{"formula": "Sr2Pd5P2", "sg": "P4/mmm, No. 123", "xc": "DFT (r2SCAN)", "formation energy from the elements [eV per atom]": -0.76}